DFT results

Task: estimate the optB88-vdW+U result for a W-for-Cr substitution (site 3 of 3) in barium chromium oxide Ba5Cr5O14 (space group P-3m1, trigonal) (substitution level 1/5) (remark: not the ground state).
Answer: total magnetization of the cell 10 μB and maximum atom-resolved spin moment 2.882 μB

Q: What does DFT (r2SCAN) give for an Ir-for-Si substitution (site 2 of 2) in orthorhombic FeSi2 (substitution level 1/16) (remark: doubtful)?
A: The total magnetization of the cell is 1 μB and the maximum atom-resolved spin moment is 1.360 μB.

Task: estimate the DFT-PBEsol result for the neutral Ac vacancy in potassium actinium lanthanum sulfide K2AcLaS4 (space group P2/m, monoclinic) (calculated in a cell of 32 atoms).
Answer: total magnetization of the cell 3 μB and maximum atom-resolved spin moment 0.356 μB

Task: estimate the r²SCAN+rVV10 result for Ni substituting for Mg (site 1 of 2) in Mg2CoWO6 (space group R3) (1 in 8).
Answer: total magnetization of the cell 14 μB and maximum atom-resolved spin moment 2.586 μB

Q: What does DFT-PBEsol give for an As-for-S substitution (site 2 of 2) in Cd2Zn2S3Se (space group Fmm2, orthorhombic) (substitution level 1/12)?
A: The total magnetization of the cell is 0.926 μB and the maximum atom-resolved spin moment is 0.252 μB.

Task: estimate the MS1 result for neutral interstitial H in sodium calcium yttrium fluoride NaCaYF6 (space group P3, trigonal) (calculated in a cell of 27 atoms).
Answer: total magnetization of the cell 1 μB and maximum atom-resolved spin moment 0.395 μB

Q: What does DFT (r2SCAN) give for a Zr-for-Ca substitution in calcium manganese palladium arsenide Ca2MnPd3As4 (space group P-4m2, tetragonal) (substitution level 1/8) (remark: doubtful)?
A: The total magnetization of the cell is 16.28 μB.

Task: estimate the DFT (r2SCAN) result for the neutral Pb vacancy (next to 2 S and 2 Se) in PbCd3S3Se (space group Cm, monoclinic) (calculated in a cell of 32 atoms) (remark: doubtful).
Answer: total magnetization of the cell 0.223 μB and maximum atom-resolved spin moment 0.042 μB

Q: What does DFT (r2SCAN) give for a Ga-for-Ge substitution in ZnGeO3 (space group Pnma, orthorhombic) (substitution level 1/8)?
A: The total magnetization of the cell is 0.961 μB and the maximum atom-resolved spin moment is 0.059 μB.

Task: estimate the DFT-PBEsol result for the neutral Ba vacancy (6-fold site) in Ba2Mg2Sb2O (space group P6_3/mmc, hexagonal) (calculated in a cell of 42 atoms) (remark: doubtful: the moment doesn't fit the electron count, so bands are partly filled on this k-mesh).
Answer: total magnetization of the cell 0.839 μB and maximum atom-resolved spin moment 0.038 μB

Q: What does DFT (r2SCAN) give for a Hg-for-Na substitution in cesium potassium sodium telluride CsKNa2Te2 (space group C2/m, monoclinic) (substitution level 1/8) (remark: doubtful: the moment doesn't fit the electron count, so bands are partly filled on this k-mesh)?
A: The total magnetization of the cell is 0.777 μB and the maximum atom-resolved spin moment is 0.142 μB.

Task: estimate the DFT (r2SCAN) result for neutral interstitial O in Rh-Co-Zn compound Rh9Co2Zn (space group P4/mmm, tetragonal) (calculated in a cell of 48 atoms) (remark: doubtful).
Answer: total magnetization of the cell 32.12 μB